Relaxed structures from a DFT study of interstitial H near the interface of amorphous SiO2 on β-Ga2O3(010)

They can include metastable forms and reference structures, such as a clean host or a free molecule. Learned potentials proposed many of the starting structures, and made any amorphous part.

A periodic cell (Ga64HO176Si40, charge +1), relaxed in r2SCAN:
281
Lattice="12.2476 0 0 -2.7362 11.2917 0 0 0 24.9266" pbc="T T T"
O 1.203 3.077 0.101
O 9.966 2.764 0.405
O 8.8 5.165 0.361
Ga 0.242 4.557 0.525
O 7.591 10.511 0.496
Ga 6.735 5.062 0.557
Ga 9.766 6.792 0.551
Ga 4.123 0.941 0.7
O 6.105 1.395 0.831
O 5.203 4.212 0.778
O 1.157 6.138 0.8
O 4.613 7.057 0.811
O 8.376 8.086 0.78
O 3.998 9.655 0.774
O 0.352 8.749 0.949
O 2.213 0.628 1.013
Ga 5.584 10.422 0.996
Ga -2.199 11.245 1.031
Ga 2.904 6.408 1.238
O -0.705 4.169 2.127
O -1.5 6.834 2.103
Ga 2.952 9.575 2.236
O -2.255 9.802 2.192
O -0.015 1.218 2.306
O 3.771 2.13 2.342
O 7.834 3.262 2.346
Ga 4.445 3.841 2.321
O 6.944 5.9 2.283
Ga 0.415 7.449 2.256
O 1.784 10.955 2.344
Ga 7.1 1.571 2.418
Ga 9.761 3.446 2.374
Ga 5.69 7.221 2.421
O 6.329 8.958 2.357
O 8.362 0.224 2.513
Ga 1.88 1.773 2.461
O 3.133 5.139 2.529
O 2.414 7.757 2.462
Ga 8.255 9.099 2.507
Ga 0.282 4.319 3.717
O 9.251 4.837 3.735
Ga 9.871 6.585 3.742
Ga -1.095 9.949 3.719
Ga 11.224 0.918 3.792
O 10.017 2.291 3.809
O 1.535 2.988 3.832
Ga 7.243 4.581 3.779
O 0.862 6.084 3.804
O 0.048 8.536 3.799
O 3.968 9.657 3.841
O 2.27 0.412 3.88
Ga 4.299 0.674 3.896
O 6.111 1.321 3.924
O 5.411 4.005 3.892
O 4.722 6.944 3.928
O 8.585 7.896 3.865
O 7.818 10.463 3.869
Ga 2.872 6.336 4.029
Ga 5.786 10.238 3.955
O -0.048 1.108 5.342
O 7.752 3.209 5.328
O -0.689 4.065 5.264
O 7.019 5.72 5.346
O -1.455 6.75 5.32
O -2.06 9.719 5.303
Ga 7.127 1.463 5.448
Ga 1.785 1.72 5.353
O 3.764 1.988 5.364
Ga 9.725 3.458 5.35
Ga 4.395 3.751 5.43
Ga 5.777 7.065 5.45
Ga 0.367 7.375 5.371
O 2.35 7.637 5.398
O 6.342 8.853 5.37
Ga 8.35 9.113 5.403
Ga 2.974 9.4 5.363
O 1.731 10.746 5.402
O 8.34 0.089 5.46
O 3.142 5.108 5.458
O 9.965 2.205 6.8
O 1.554 2.887 6.831
Ga 0.327 4.246 6.791
O 9.227 4.73 6.806
Ga 9.771 6.506 6.848
O 8.563 7.887 6.843
O 2.288 0.362 6.885
Ga 4.263 0.612 6.948
Ga 11.198 0.863 6.865
O 6.079 1.2 6.932
Ga 7.224 4.496 6.869
O 0.899 6.005 6.877
O 0.133 8.494 6.916
O 3.956 9.558 6.914
Ga -1.059 9.879 6.858
Ga 5.805 10.134 6.924
O 7.834 10.402 6.878
O 5.376 3.918 6.979
Ga 2.917 6.255 6.998
O 4.776 6.852 6.968
Ga 1.788 1.678 8.303
O 7.738 3.083 8.317
Ga 9.744 3.325 8.319
O -0.675 3.951 8.294
O 8.308 0.046 8.423
O -0.016 0.988 8.381
O 7.105 5.68 8.386
O -1.492 6.636 8.397
Ga 0.353 7.236 8.441
O 2.348 7.573 8.42
O 6.322 8.818 8.395
Ga 8.329 9.075 8.357
O -2.066 9.624 8.382
Ga 7.044 1.371 8.489
O 3.762 1.964 8.468
O 3.14 5.056 8.477
Ga 5.827 7.002 8.51
Ga 2.947 9.339 8.453
O 1.715 10.707 8.492
Ga 4.44 3.752 8.618
O 9.326 4.56 9.747
O 10.085 2.087 9.821
O 1.443 2.76 9.813
Ga 0.275 4.167 9.834
O 8.511 7.789 9.766
Ga 11.265 0.736 9.938
Ga 7.37 4.36 9.881
O 0.887 5.888 9.922
Ga 9.719 6.383 9.901
Ga -1.089 9.695 9.943
Ga 5.794 10.14 9.869
O 7.811 10.35 9.869
O 2.257 0.179 9.963
Ga 4.202 0.626 10.019
O 6.015 1.186 10.012
Ga 2.889 6.276 9.983
O 4.784 6.879 9.998
O -0.065 8.219 10.028
O 3.94 9.598 9.97
O 5.523 4.103 10.078
O 7.863 3.086 11.228
Ga 1.757 1.625 11.267
Ga 9.734 3.175 11.306
O 2.375 7.545 11.325
Ga 8.122 8.738 11.314
O 3.6 1.849 11.41
O -0.647 3.801 11.421
O 3.488 5.061 11.356
Ga 5.315 5.742 11.368
O 7.248 5.709 11.387
O 9.901 9.568 11.388
O 8.168 0.113 11.486
O 6.299 9.14 11.506
O 0.048 0.813 11.594
Ga 6.991 1.544 11.559
Ga 3.064 9.197 11.57
O 9.866 6.157 11.706
Ga 0.577 7.145 11.652
O 1.606 10.388 11.774
Ga 3.455 3.495 12.173
O 1.646 3.144 12.543
Si 8.424 6.231 12.485
Si -2.259 10.757 12.49
Si 5.557 10.161 12.58
O -0.039 8.498 12.721
Si 0.299 4.114 12.773
O 0.598 5.665 12.765
O 8.137 7.761 12.845
O 9.822 2.282 12.893
O -0.712 11.068 12.859
O 5.906 1.517 12.979
O 4.139 9.56 12.977
Si 0.545 9.954 12.969
O 5.121 6.258 13.128
O 4.606 3.736 13.708
O 9.033 10.417 13.7
O 8.509 5.281 13.783
O 6.429 10.629 13.831
O -0.385 3.451 14.072
Si 5.739 2.524 14.182
Si 10.532 2.541 14.302
Si 4.558 5.376 14.31
O 1.076 10.008 14.501
O 7.094 3.257 14.559
Si 7.79 10.858 14.661
O 3.008 5.537 14.783
O 10.808 1.107 15.029
Si 8.297 4.24 14.992
O 9.602 3.38 15.316
O 5.086 1.798 15.444
O 5.517 5.394 15.581
O 1.31 7.51 15.585
Si 1.262 9.129 15.845
Si 2.347 6.335 16.044
O 7.703 9.909 15.95
O 7.933 4.967 16.382
O 7.022 7.387 16.381
O 2.668 9.561 16.518
O 5.198 9.261 16.616
Si 6.626 5.862 16.656
O 3.61 7.107 16.728
Si 6.761 8.912 16.796
Si 4.633 1.986 16.965
O 0.14 9.486 16.963
O 3.109 1.463 17.053
O 1.658 5.276 17.091
Si 3.825 8.656 17.172
O 4.707 3.542 17.419
O 5.565 1.143 17.99
O 6.112 5.583 18.173
O 0.815 1.877 18.306
O 10.532 2.092 18.367
O 7.039 9.023 18.369
Si 2.333 1.381 18.465
O 7.977 1.955 18.513
O 8.82 10.931 18.454
Si 1.093 5.451 18.62
Si -0.025 9.676 18.563
Si 5.282 4.316 18.737
O -0.52 5.357 18.682
O 3.705 8.611 18.801
Si 11.748 1.187 18.905
O 1.574 6.946 18.987
O -1.155 8.633 19.029
O -0.475 11.158 18.974
Si 6.519 1.712 19.168
Si 9.267 2.634 19.203
O 9.385 4.24 19.287
O 1.327 9.449 19.435
Si 7.878 9.948 19.354
O 3.113 2.311 19.526
O 6.086 3.215 19.62
Si 2.345 8.211 19.584
O 4.103 4.795 19.73
O 1.608 4.426 19.778
Si 10.557 5.23 19.795
O 9.825 6.631 20.068
Si 10.14 8.19 20.234
Si 2.988 3.74 20.286
O 8.761 8.99 20.288
O 6.919 10.814 20.325
O 6.459 0.688 20.418
O 11.675 1.138 20.545
O 9.282 2.102 20.741
O 2.643 7.85 21.137
Si 10.18 0.822 21.174
O -0.981 4.79 21.203
O -1.399 8.508 21.66
Si 5.755 0.425 21.848
O 4.232 0.931 21.832
O 3.197 3.407 21.862
O 3.211 10.139 22.245
Si 2.96 8.6 22.504
O 10.054 0.535 22.716
Si 11.141 4.196 22.682
Si 3.415 2.015 22.758
O -0.303 2.798 22.814
O 1.903 1.427 22.949
O 9.545 3.906 22.937
O 6.543 1.268 22.971
Si -1.885 8.721 23.17
O 4.064 7.707 23.274
O 8.812 9.26 23.34
O 1.495 8.418 23.447
H 1.131 7.515 23.474
Si 0.744 2.082 23.823
O -0.877 9.807 23.845
O -0.664 5.064 23.964
O -1.775 7.341 23.952
O 6.384 6.229 24.065
O 4.063 2.198 24.196
O 6.223 8.784 24.242
Si 5.321 7.399 24.252
Ga 10.193 0.981 24.431
Si 7.015 1.631 24.43
O 7.5 3.216 24.4
Si 9.029 3.779 24.433
O -0.162 0.852 24.49
O 1.566 10.76 24.485
Si 7.787 9.106 24.555
Si 0.574 9.556 24.552
O 8.335 0.714 24.784

A periodic cell (Ga64HO176Si40, net moment 1 μB), relaxed in r2SCAN:
281
Lattice="12.2476 0 0 -2.7362 11.2917 0 0 0 24.9266" pbc="T T T"
O 1.191 3.122 0.166
O 8.742 5.125 0.326
O 9.94 2.701 0.454
Ga 6.744 5.136 0.494
Ga 9.787 6.719 0.502
Ga 0.107 4.505 0.639
O 7.786 10.533 0.562
O 5.25 4.167 0.718
O 3.888 9.679 0.747
Ga 4.123 0.879 0.799
O 6.116 1.338 0.839
O 4.703 7.179 0.832
O 8.411 8.056 0.785
Ga 2.781 6.228 0.917
O 2.195 0.647 1.018
O 0.561 8.845 1.002
Ga 5.549 10.321 0.989
Ga -2.215 11.225 1.011
O 0.891 6.053 1.078
O -1.567 6.834 2.1
O -0.796 4.075 2.236
Ga 0.396 7.444 2.218
Ga 2.835 9.451 2.211
O -2.226 9.787 2.201
O -0.03 1.191 2.314
O 3.771 2.123 2.342
Ga 4.424 3.84 2.276
O 6.897 5.852 2.266
O 6.334 8.967 2.348
Ga 7.085 1.507 2.432
O 7.809 3.202 2.383
Ga 9.709 3.362 2.431
O 3.144 5.132 2.41
Ga 5.664 7.218 2.402
O 2.438 7.624 2.387
O 1.793 10.944 2.375
O 8.349 0.168 2.492
Ga 1.856 1.773 2.461
Ga 8.277 9.087 2.497
Ga 9.829 6.55 3.728
Ga -1.077 9.926 3.708
Ga 11.219 0.883 3.803
O 1.524 2.971 3.844
Ga 0.26 4.304 3.759
Ga 7.214 4.553 3.765
O 9.206 4.798 3.769
O 0.067 8.51 3.785
O 3.929 9.614 3.803
O 2.271 0.399 3.887
Ga 4.292 0.651 3.925
O 6.1 1.291 3.945
O 9.962 2.212 3.868
O 5.393 3.972 3.854
O 0.859 6.039 3.893
Ga 2.862 6.326 3.895
O 4.726 6.921 3.919
O 8.545 7.869 3.862
Ga 5.76 10.197 3.937
O 7.82 10.431 3.883
O -0.718 4.019 5.298
O 6.996 5.689 5.343
O -1.478 6.725 5.302
Ga 0.369 7.325 5.346
Ga 2.969 9.366 5.347
O -2.059 9.692 5.29
O 8.318 0.05 5.45
O -0.052 1.085 5.355
Ga 1.778 1.701 5.353
O 3.758 1.97 5.377
O 7.726 3.18 5.361
Ga 9.696 3.426 5.37
Ga 4.379 3.744 5.399
O 3.146 5.106 5.395
Ga 5.76 7.04 5.433
O 2.356 7.607 5.386
O 6.325 8.832 5.372
Ga 8.34 9.094 5.385
O 1.722 10.716 5.419
Ga 7.118 1.434 5.461
O 9.939 2.171 6.825
O 1.547 2.867 6.838
Ga 0.314 4.221 6.804
O 9.209 4.707 6.824
Ga 9.762 6.484 6.832
O 8.555 7.869 6.834
Ga -1.063 9.85 6.842
O 2.279 0.338 6.894
Ga 11.187 0.843 6.871
O 6.068 1.174 6.946
Ga 7.202 4.473 6.862
O 0.887 5.977 6.888
Ga 2.905 6.245 6.931
O 0.119 8.458 6.898
O 3.943 9.541 6.909
Ga 5.794 10.106 6.911
O 7.827 10.381 6.88
Ga 4.253 0.591 6.951
O 5.356 3.896 6.962
O 4.767 6.837 6.959
Ga 1.777 1.656 8.303
O 7.718 3.065 8.334
Ga 9.725 3.309 8.325
O -0.69 3.926 8.307
Ga 8.325 9.056 8.341
O 8.303 0.025 8.42
O -0.029 0.972 8.392
O 3.128 5.051 8.443
O 7.087 5.659 8.385
O -1.505 6.614 8.389
Ga 0.343 7.216 8.422
O 2.335 7.559 8.408
O 6.316 8.8 8.395
Ga 2.935 9.322 8.443
O -2.071 9.608 8.374
Ga 7.037 1.348 8.496
O 3.751 1.947 8.476
Ga 5.812 6.985 8.494
O 1.7 10.689 8.501
Ga 4.421 3.744 8.597
O 10.065 2.072 9.835
O 1.438 2.746 9.815
Ga 0.27 4.153 9.835
O 9.308 4.545 9.754
O 8.506 7.777 9.76
Ga 11.249 0.725 9.945
Ga 7.344 4.344 9.878
O 0.877 5.874 9.919
Ga 2.876 6.272 9.943
Ga 9.709 6.368 9.894
Ga -1.096 9.681 9.934
Ga 5.783 10.118 9.859
O 7.805 10.334 9.876
O 2.248 0.165 9.97
Ga 4.192 0.619 10.015
O 6.006 1.169 10.02
O 4.768 6.873 9.983
O -0.08 8.2 10.019
O 3.93 9.588 9.964
O 5.496 4.091 10.071
O 7.841 3.084 11.239
Ga 1.749 1.615 11.269
Ga 9.715 3.181 11.302
O 3.462 5.055 11.332
O 2.37 7.536 11.307
Ga 8.112 8.737 11.298
O 3.592 1.837 11.417
O -0.654 3.793 11.421
Ga 5.286 5.742 11.356
O 7.217 5.702 11.388
O 9.898 9.555 11.387
O 8.159 0.107 11.488
O 6.284 9.129 11.502
O 0.042 0.802 11.6
Ga 6.98 1.535 11.564
Ga 0.576 7.135 11.636
Ga 3.057 9.185 11.564
O 9.841 6.137 11.703
O 1.601 10.376 11.78
Ga 3.448 3.494 12.156
O 1.64 3.138 12.544
Si 8.399 6.226 12.477
Si -2.261 10.743 12.49
Si 5.547 10.153 12.576
O -0.039 8.481 12.718
Si 0.295 4.11 12.77
O 0.592 5.661 12.761
O 8.124 7.759 12.832
O 9.806 2.292 12.892
O -0.717 11.051 12.866
O 5.893 1.524 12.986
O 4.13 9.554 12.974
Si 0.542 9.938 12.973
O 5.064 6.282 13.109
O 4.602 3.759 13.694
O 9.028 10.412 13.702
O 8.478 5.284 13.783
O 6.425 10.618 13.826
O -0.391 3.452 14.071
Si 5.721 2.539 14.18
Si 10.521 2.549 14.298
Si 4.539 5.397 14.306
O 1.073 9.994 14.504
O 7.081 3.252 14.576
Si 7.784 10.861 14.656
O 2.999 5.536 14.82
O 10.797 1.113 15.017
Si 8.283 4.244 14.995
O 9.595 3.39 15.312
O 5.042 1.831 15.438
O 5.534 5.438 15.549
O 1.305 7.514 15.623
Si 1.272 9.137 15.863
O 7.704 9.932 15.957
Si 2.342 6.338 16.086
O 7.927 4.973 16.384
O 7.061 7.411 16.38
O 2.69 9.567 16.507
Si 6.633 5.893 16.642
O 5.209 9.252 16.625
O 3.614 7.109 16.75
Si 6.774 8.928 16.809
Si 4.618 2.037 16.967
O 0.167 9.531 16.983
O 3.098 1.516 17.08
O 1.648 5.285 17.136
Si 3.831 8.661 17.192
O 4.696 3.598 17.406
O 5.572 1.206 17.976
O 6.104 5.635 18.155
O 0.82 1.919 18.343
O 10.54 2.16 18.379
O 7.058 9.051 18.378
Si 2.339 1.426 18.501
O 7.98 2.033 18.495
O 8.803 10.99 18.459
Si 0.005 9.714 18.588
Si 5.274 4.372 18.725
Si 1.095 5.496 18.671
O -0.516 5.389 18.76
O 3.714 8.637 18.812
Si 11.741 1.239 18.925
O 1.58 6.998 18.978
O -1.143 8.68 19.029
O -0.451 11.199 18.997
Si 6.526 1.775 19.157
Si 9.267 2.685 19.217
O 9.386 4.289 19.342
Si 7.882 9.991 19.365
O 1.352 9.485 19.456
O 3.116 2.367 19.555
O 6.084 3.278 19.603
Si 2.366 8.238 19.631
O 4.102 4.853 19.721
O 1.614 4.48 19.838
Si 10.546 5.289 19.862
O 9.812 6.697 20.073
Si 10.159 8.25 20.247
Si 3.007 3.8 20.315
O 8.784 9.057 20.297
O 6.915 10.842 20.341
O 6.471 0.76 20.401
O 11.662 1.183 20.562
O 9.261 2.115 20.736
Si 10.169 0.852 21.192
O 2.671 7.839 21.151
O -1.041 4.889 21.305
O -1.366 8.569 21.655
Si 5.779 0.42 21.827
O 4.269 0.993 21.84
O 3.263 3.467 21.886
O 3.224 10.144 22.127
Si 2.923 8.613 22.544
O 10.072 0.593 22.736
Si 11.082 4.201 22.745
Si 3.464 2.071 22.76
O -0.194 2.914 22.808
O 9.512 3.756 22.928
O 6.574 1.224 22.976
O 1.962 1.501 23
O 4.209 7.864 23.208
Si -1.822 8.717 23.183
O 8.874 9.288 23.359
O 1.601 8.483 23.474
Si 0.779 2.148 23.856
O 10.435 7.294 23.89
O -0.802 9.742 23.912
O 6.421 6.328 24.039
O 4.123 2.213 24.236
O -0.947 4.96 24.161
Si 5.343 7.496 24.274
Si 7.045 1.546 24.443
O 7.512 3.125 24.424
Si 9.027 3.713 24.448
H 2.988 5.798 24.387
O 6.27 8.911 24.362
O -0.128 0.909 24.472
Ga 10.22 0.948 24.476
Si 0.735 9.464 24.471
O 1.566 10.845 24.461
Si 7.874 9.133 24.594
O 8.356 0.601 24.789

A periodic cell (Ga64HO176Si40, net moment 1 μB), relaxed in r2SCAN:
281
Lattice="12.2476 0 0 -2.7362 11.2917 0 0 0 24.9266" pbc="T T T"
H 0.574 6.578 0.038
O 1.171 3.047 0.094
O 10.002 2.768 0.39
O 8.808 5.142 0.367
Ga 0.052 4.387 0.53
O 7.684 10.534 0.546
Ga 6.752 5.158 0.553
Ga 9.729 6.792 0.632
Ga 4.112 0.915 0.692
O 6.114 1.376 0.824
O 5.299 4.198 0.776
O 4.801 7.138 0.832
O 8.371 8.095 0.834
O 4.001 9.677 0.78
O 0.806 6.103 0.86
Ga 2.948 6.373 0.943
O 0.406 8.754 0.944
O 2.204 0.647 1.026
Ga 5.598 10.405 1.007
Ga -2.196 11.243 1.032
O -0.774 4.13 2.179
O -1.548 6.868 2.184
Ga 2.917 9.533 2.2
O -2.239 9.817 2.225
O -0.024 1.229 2.305
O 3.774 2.147 2.341
Ga 4.411 3.88 2.262
O 7.005 5.929 2.311
Ga 0.393 7.516 2.297
Ga 7.078 1.558 2.408
O 7.825 3.249 2.369
Ga 9.712 3.421 2.412
O 3.076 5.163 2.396
Ga 5.737 7.257 2.426
O 2.412 7.688 2.375
O 6.353 9.01 2.401
O 1.781 10.946 2.362
O 8.367 0.238 2.519
Ga 1.881 1.795 2.454
Ga 8.269 9.134 2.54
Ga 0.266 4.341 3.732
Ga -1.092 9.979 3.741
Ga 11.229 0.933 3.799
O 9.994 2.279 3.849
O 1.52 3.009 3.827
Ga 7.215 4.593 3.768
O 9.229 4.829 3.786
O 0.83 6.104 3.797
Ga 9.823 6.588 3.791
O 0.072 8.584 3.839
O 3.947 9.649 3.825
O 2.264 0.442 3.892
Ga 4.296 0.689 3.884
O 6.101 1.339 3.928
O 5.382 4.035 3.853
Ga 2.866 6.365 3.896
O 4.731 6.947 3.904
O 8.557 7.919 3.906
O 7.827 10.486 3.913
Ga 5.766 10.25 3.95
Ga 1.783 1.746 5.347
O -0.703 4.078 5.278
O 7.002 5.732 5.348
O -1.465 6.769 5.346
Ga 2.959 9.409 5.348
O -2.062 9.738 5.324
O -0.047 1.133 5.355
Ga 7.114 1.474 5.448
O 3.757 2.01 5.37
O 7.728 3.221 5.351
Ga 9.704 3.476 5.359
Ga 4.375 3.783 5.391
O 3.126 5.142 5.388
Ga 5.757 7.077 5.433
Ga 0.369 7.382 5.374
O 2.347 7.641 5.37
O 6.324 8.869 5.39
Ga 8.337 9.139 5.419
O 1.723 10.764 5.405
O 8.319 0.094 5.465
O 9.952 2.218 6.811
O 1.551 2.911 6.834
Ga 0.317 4.262 6.795
O 9.215 4.746 6.824
O 2.282 0.381 6.897
Ga 4.255 0.633 6.933
Ga 11.189 0.88 6.867
O 6.068 1.217 6.938
Ga 7.204 4.508 6.858
O 0.889 6.021 6.875
Ga 2.905 6.276 6.937
Ga 9.761 6.523 6.866
O 8.554 7.905 6.86
O 0.132 8.508 6.927
O 3.934 9.57 6.912
Ga -1.06 9.894 6.87
Ga 5.786 10.138 6.92
O 7.824 10.419 6.897
O 5.353 3.938 6.955
O 4.762 6.867 6.957
Ga 1.775 1.697 8.297
O 7.724 3.096 8.325
Ga 9.732 3.342 8.32
O -0.683 3.962 8.3
O 8.296 0.052 8.427
O -0.026 1.003 8.389
O 3.126 5.081 8.443
O 7.088 5.689 8.383
O -1.496 6.648 8.412
Ga 0.35 7.252 8.442
O 2.337 7.588 8.413
O 6.31 8.829 8.404
Ga 8.322 9.093 8.365
O -2.069 9.639 8.396
Ga 7.038 1.381 8.488
O 3.751 1.987 8.471
Ga 5.812 7.014 8.495
Ga 2.93 9.356 8.45
O 1.704 10.73 8.491
Ga 4.426 3.78 8.592
O 10.074 2.099 9.827
O 1.437 2.769 9.817
Ga 0.271 4.178 9.836
O 9.315 4.572 9.753
O 8.505 7.801 9.773
Ga 11.255 0.749 9.944
Ga 7.354 4.368 9.874
O 0.88 5.898 9.922
Ga 9.712 6.394 9.91
Ga 5.778 10.143 9.869
O 7.803 10.361 9.883
O 2.254 0.188 9.975
Ga 4.191 0.669 9.99
O 6.01 1.198 10.012
Ga 2.878 6.295 9.953
O 4.771 6.892 9.986
O -0.065 8.231 10.038
O 3.921 9.611 9.975
Ga -1.09 9.705 9.954
O 5.505 4.115 10.064
O 7.848 3.1 11.231
Ga 1.753 1.629 11.269
Ga 9.72 3.194 11.304
O 3.47 5.069 11.333
O 2.373 7.549 11.322
Ga 8.113 8.751 11.317
O 3.597 1.855 11.412
O -0.652 3.809 11.422
O 7.23 5.721 11.379
Ga 5.296 5.752 11.351
O 9.896 9.573 11.397
O 8.159 0.119 11.491
O 6.288 9.146 11.508
O 0.046 0.818 11.604
Ga 6.985 1.552 11.559
Ga 3.048 9.206 11.578
O 9.849 6.157 11.714
Ga 0.579 7.153 11.656
O 1.595 10.378 11.82
Ga 3.45 3.508 12.159
O 1.643 3.15 12.544
Si 8.402 6.236 12.482
Si -2.264 10.761 12.501
Si 5.547 10.166 12.582
O -0.052 8.485 12.742
Si 0.297 4.119 12.773
O 0.596 5.669 12.766
O 8.123 7.767 12.846
O 9.812 2.297 12.89
O -0.721 11.061 12.884
O 5.903 1.521 12.98
O 4.134 9.561 12.982
Si 0.533 9.941 13.004
O 5.103 6.265 13.112
O 4.605 3.744 13.693
O 9.019 10.421 13.705
O 8.48 5.279 13.775
O 6.419 10.633 13.835
O -0.389 3.454 14.07
Si 5.729 2.526 14.182
Si 10.524 2.55 14.299
Si 4.554 5.382 14.299
O 1.046 9.992 14.542
O 7.087 3.248 14.575
Si 7.777 10.864 14.667
O 3.011 5.543 14.785
O 10.796 1.116 15.024
Si 8.285 4.244 14.992
O 9.598 3.394 15.312
O 5.061 1.8 15.434
O 5.524 5.391 15.559
O 1.315 7.5 15.614
Si 1.259 9.117 15.887
O 7.693 9.925 15.963
Si 2.367 6.335 16.062
O 7.933 4.984 16.375
O 7.002 7.399 16.35
O 2.673 9.557 16.537
Si 6.62 5.874 16.642
O 3.637 7.115 16.723
O 5.203 9.284 16.665
Si 6.763 8.916 16.811
Si 4.629 1.983 16.965
O 0.148 9.46 17.016
O 3.111 1.448 17.064
O 1.699 5.263 17.104
Si 3.829 8.659 17.206
O 4.709 3.543 17.406
O 5.57 1.143 17.978
O 6.106 5.592 18.155
O 0.831 1.842 18.325
O 10.544 2.002 18.35
O 7.087 8.976 18.377
Si 2.354 1.363 18.487
O 7.988 1.91 18.496
O 8.873 10.868 18.482
Si 1.122 5.448 18.631
Si -0.001 9.652 18.622
Si 5.293 4.315 18.724
O -0.492 5.334 18.657
O 3.714 8.596 18.825
Si 11.773 1.131 18.918
O 1.594 6.944 18.986
O -0.44 11.145 19.009
O -1.14 8.621 19.089
Si 6.528 1.699 19.164
Si 9.287 2.575 19.178
O 9.415 4.181 19.219
Si 7.914 9.897 19.38
O 3.136 2.312 19.526
O 1.352 9.429 19.482
O 6.121 3.22 19.586
Si 2.371 8.186 19.648
O 4.123 4.788 19.725
Si 10.565 5.188 19.745
O 1.628 4.418 19.788
O 9.809 6.579 19.997
Si 3.012 3.737 20.297
Si 10.146 8.122 20.268
O 8.776 8.942 20.333
O 6.941 10.778 20.323
O 6.465 0.693 20.415
O 11.69 1.101 20.554
O 9.302 2.069 20.724
Si 10.191 0.787 21.178
O -0.994 4.737 21.157
O 2.678 7.797 21.17
O -1.405 8.334 21.705
Si 5.772 0.368 21.849
O 4.261 0.925 21.838
O 3.231 3.4 21.863
O 3.238 10.093 22.179
Si 11.135 4.151 22.638
Si 2.927 8.557 22.574
O 10.06 0.51 22.719
Si 3.447 2.006 22.761
O -0.306 2.755 22.782
O 1.927 1.425 22.925
O 9.541 3.886 22.92
O 6.569 1.213 22.973
O 4.192 7.759 23.237
Si -1.787 8.653 23.227
O 8.915 9.235 23.401
O 1.606 8.399 23.51
Si 0.755 2.053 23.791
O -0.754 9.749 23.801
O -0.65 5.015 23.913
O 6.493 6.302 24.039
O -1.708 7.31 24.082
O 4.06 2.208 24.211
Si 5.403 7.464 24.243
O 6.292 8.874 24.258
Ga 10.214 0.966 24.435
Si 7.035 1.591 24.427
O 7.526 3.165 24.384
Si 9.027 3.761 24.421
O -0.138 0.828 24.464
Si 0.737 9.447 24.465
O 1.594 10.772 24.506
Si 7.856 9.135 24.587
O 8.368 0.688 24.8
